Mobile holes (h⁺) in luzonite-type Ga3AlAs4 was studied in r2SCAN with spin–orbit coupling, where its maximum S²σ/τ at 300 K equals 8.9 ×10¹⁰ W/(m K² s), its maximum S²σ/τ at 600 K equals 32 ×10¹⁰ W/(m K² s) and its maximum S²σ/τ at 900 K equals 65 ×10¹⁰ W/(m K² s).